- amorphous InGaZnO_x (In/Ga/Zn molar ratio 1/3/2), Ga atom (bonded to 4 O; 3.50 Å from the defect) at interstitial H (charge -1; as H on metal; nearest metals Zn at 1.6 Å, Ga at 1.8 Å, Zn at 2.8 Å, Zn at 2.9 Å and Ga at 2.9 Å): LAK on r2SCAN geometries (remark: such values missed their lab check; a learned potential made the glass; usually not the lowest form at this charge) nuclear quadrupole coupling constant C_Q of ⁷¹Ga -9.6 MHz
- amorphous InGaZnO4 of low density (5.53 g/cm³), Ga atom (bonded to 4 O; to 5 O without the defect; 2.43 Å from the defect) at an O vacancy (charge +2; the missing O was bonded to 2 Ga and 2 Zn; nearest metals Zn at 2.1 Å, Ga at 2.3 Å, Ga at 2.4 Å, Zn at 2.4 Å and Ga at 2.9 Å): LAK on r2SCAN geometries (remark: such values missed their lab check; a learned potential made the glass) nuclear quadrupole coupling constant C_Q of ⁷¹Ga 11.6 MHz
- amorphous InGaZnO_x (In/Ga/Zn molar ratio 1/1/4), Ga atom (bonded to 4 O; 3.53 Å from the defect) at interstitial H (charge -1; as a hydroxyl; nearest metals Zn at 2.2 Å, Zn at 2.7 Å, In at 2.7 Å, Zn at 2.7 Å and Zn at 2.8 Å): HSE06 on r2SCAN geometries (remark: such values missed their lab check; a learned potential made the glass; it may ionize in a larger cell; metals trap two of the electrons, and in HSE06 such forms are almost never as stable as charge +1) nuclear quadrupole coupling constant C_Q of ⁷¹Ga 15.5 MHz
- amorphous InGaZnO_x (In/Ga/Zn molar ratio 4/2/3), Ga atom (neighbours O at 1.81, 1.84 and 1.85 Å; H at 1.63 Å; nearest metal Zn at 2.79 Å; 1.63 Å from the defect) at an O vacancy holding one H (charge +1; as H on metal; the missing O was bonded to 1 In, 1 Ga and 1 Zn; nearest metals Ga at 1.8 Å, In at 2.1 Å, Zn at 2.4 Å, In at 3.2 Å and Zn at 3.3 Å): HSE06 on r2SCAN geometries (remark: such values missed their lab check; a learned potential made the glass) nuclear quadrupole coupling constant C_Q of ⁷¹Ga -12.0 MHz, EFG asymmetry parameter η 0.35
- amorphous InGaZnO_x (In/Ga/Zn molar ratio 1/4/1), Ga atom (bonded to 4 O at 1.81 to 1.89 Å) (the higher in coupling of 2 such), defect-free, quenched sample 2: LAK on r2SCAN geometries (remark: such values missed their lab check; a learned potential made the glass) nuclear quadrupole coupling constant C_Q of ⁷¹Ga 13.3 MHz
- amorphous InGaZnO_x (In/Ga/Zn molar ratio 1/1/2), Ga atom (bonded to 4 O; 3.76 Å from the defect) at an O vacancy (charge 0; the missing O was bonded to 2 In and 2 Zn; nearest metals Zn at 1.7 Å, In at 1.7 Å, In at 2.3 Å, Zn at 3.0 Å and Ga at 3.5 Å): HSE06 on r2SCAN geometries (remark: such values missed their lab check; a learned potential made the glass; the structure isn't a minimum in HSE06) nuclear quadrupole coupling constant C_Q of ⁷¹Ga -12.1 MHz
- amorphous In-Ga oxide (In:Ga = 1:1), Ga atom (bonded to 4 O; 3.95 Å from the defect) at an O vacancy holding two H (charge 0; as two H on metals; the missing O was bonded to 1 In and 2 Ga; nearest metals Ga at 1.9 Å, Ga at 2.0 Å, In at 2.2 Å, In at 3.5 Å and Ga at 3.7 Å): r2SCAN meta-GGA (remark: such values missed their lab check; a learned potential made the glass) nuclear quadrupole coupling constant C_Q of ⁷¹Ga 8.4 MHz, EFG asymmetry parameter η 0.39
- amorphous In-Ga-Zn oxide (In:Ga:Zn = 2:1:1), Ga atom (bonded to 5 O; 4.00 Å from the defect) at an O vacancy (charge 0; the missing O was bonded to 2 In and 2 Zn; nearest metals In at 1.3 Å, In at 1.8 Å, Zn at 2.3 Å, Zn at 2.7 Å and Ga at 3.5 Å): r2SCAN meta-GGA (remark: such values missed their lab check; a learned potential made the glass; includes a lasting rearrangement of the glass; the sign means little, as η is near 1) nuclear quadrupole coupling constant C_Q of ⁷¹Ga -19.0 MHz, EFG asymmetry parameter η 0.96
- amorphous InGaZnO_x (In/Ga/Zn molar ratio 2/3/1), Ga atom (neighbours O at 1.80, 1.85, 1.89 and 1.89 Å; nearest metal Ga at 2.91 Å; 2.92 Å from the defect) at interstitial H (charge +1; as a hydroxyl; nearest metals Ga at 2.6 Å, Zn at 2.6 Å, Ga at 2.6 Å, Ga at 2.9 Å and Ga at 3.3 Å): r2SCAN meta-GGA (remark: such values missed their lab check; a learned potential made the glass; the sign means little, as η is near 1) nuclear quadrupole coupling constant C_Q of ⁷¹Ga -13.8 MHz, EFG asymmetry parameter η 0.99
- amorphous ternary oxide containing gallium and zinc in a mole ratio of 1 to 5, Ga atom (bonded to 4 O at 1.80 to 1.87 Å) (the higher in coupling of 2 such), defect-free, quenched sample 1: LAK on r2SCAN geometries (remark: such values missed their lab check; a learned potential made the glass) nuclear quadrupole coupling constant C_Q of ⁷¹Ga 15.9 MHz
- Ga$_{2}$O$_{3}$ in the amorphous state, Ga atom (bonded to 5 O; to 4 O without the defect; 1.83 Å from the defect) at an O vacancy (charge +2; the missing O was bonded to 3 Ga; nearest metals Ga at 1.8 Å, Ga at 2.2 Å, Ga at 2.4 Å, Ga at 2.4 Å and Ga at 3.2 Å): r2SCAN meta-GGA (remark: such values missed their lab check; a learned potential made the glass; includes a lasting rearrangement of the glass) nuclear quadrupole coupling constant C_Q of ⁷¹Ga -6.1 MHz, EFG asymmetry parameter η 0.61
- amorphous Ga-Zn oxide (Ga:Zn = 5:1), Ga atom (bonded to 5 O at 1.86 to 1.97 Å), defect-free, quenched sample 2: r2SCAN with semicore states (remark: such values missed their lab check; a learned potential made the glass) nuclear quadrupole coupling constant C_Q of ⁷¹Ga -12.5 MHz
- amorphous In-Ga-Zn oxide (In:Ga:Zn = 3:1:2), Ga atom (bonded to 4 O at 1.85 to 1.91 Å), defect-free, quenched sample 3: LAK on r2SCAN geometries (remark: such values missed their lab check; a learned potential made the glass; the sign means little, as η is near 1) nuclear quadrupole coupling constant C_Q of ⁷¹Ga 12.6 MHz
- amorphous Ga-Zn oxide (Ga:Zn = 1:1), Ga atom (bonded to 4 O; 3.77 Å from the defect) at an O vacancy holding two H (charge 0; as two H on metals; the missing O was bonded to 2 Ga and 2 Zn; nearest metals Ga at 1.9 Å, Zn at 2.3 Å, Zn at 2.7 Å, Zn at 3.0 Å and Ga at 3.0 Å): r2SCAN meta-GGA (remark: such values missed their lab check; a learned potential made the glass) nuclear quadrupole coupling constant C_Q of ⁷¹Ga 14.0 MHz, EFG asymmetry parameter η 0.86
- amorphous InGaZnO_x (In/Ga/Zn molar ratio 1/2/1), Ga atom (bonded to 5 O at 1.82 to 2.10 Å), defect-free, quenched sample 1: r2SCAN with semicore states (remark: such values missed their lab check; a learned potential made the glass) nuclear quadrupole coupling constant C_Q of ⁷¹Ga -20.2 MHz
- amorphous InGaZnO_x (In/Ga/Zn molar ratio 4/1/1), Ga atom (bonded to 4 O at 1.83 to 1.88 Å), defect-free, quenched sample 2: r2SCAN with semicore states (remark: such values missed their lab check; a learned potential made the glass) nuclear quadrupole coupling constant C_Q of ⁷¹Ga 12.3 MHz
- amorphous Ga-Zn oxide (Ga:Zn = 1:2), Ga atom (bonded to 4 O; 3.40 Å from the defect) at interstitial H (charge +1; as a hydroxyl; nearest metals Zn at 2.3 Å, Zn at 2.4 Å, Ga at 2.5 Å, Zn at 2.5 Å and Zn at 2.6 Å): LAK on r2SCAN geometries (remark: such values missed their lab check; a learned potential made the glass) nuclear quadrupole coupling constant C_Q of ⁷¹Ga 9.0 MHz
- amorphous InGaZnO_x (In/Ga/Zn molar ratio 1/3/6), Ga atom (bonded to 4 O; 3.98 Å from the defect) at an O vacancy (charge 0; the missing O was bonded to 1 Ga and 3 Zn; nearest metals Zn at 1.5 Å, Zn at 1.6 Å, Zn at 1.9 Å, Ga at 2.6 Å and Zn at 3.1 Å): LAK on r2SCAN geometries (remark: such values missed their lab check; a learned potential made the glass; includes a lasting rearrangement of the glass) nuclear quadrupole coupling constant C_Q of ⁷¹Ga -17.6 MHz
- amorphous ternary oxide containing indium and gallium in a mole ratio of 3 to 1, Ga atom (bonded to 5 O; 2.79 Å from the defect) at interstitial H (charge -1; as H on metal; nearest metals In at 1.8 Å, In at 1.9 Å, Ga at 2.8 Å, Ga at 3.2 Å and In at 3.5 Å): LAK on r2SCAN geometries (remark: such values missed their lab check; a learned potential made the glass; usually not the lowest form at this charge) nuclear quadrupole coupling constant C_Q of ⁷¹Ga -28.1 MHz